Calculated properties

According to r²SCAN, an O atom (bonded to 1 Ga and 2 Zn; to 1 In, 1 Ga and 2 Zn without the defect; 3.81 Å from the defect) at interstitial H (charge -1; as a hydroxyl; nearest metals Ga at 2.3 Å, In at 2.8 Å, In at 2.9 Å, In at 3.2 Å and In at 3.3 Å) in amorphous InGaZnO4 (remark: such values missed their lab check; a learned potential made the glass; it may ionize in a larger cell; metals trap two of the electrons, and in HSE06 such forms are almost never as stable as charge +1; the sign means little, as η is near 1) has a C_Q(¹⁷O) of -3.00 MHz and an electric field gradient asymmetry parameter of 0.99.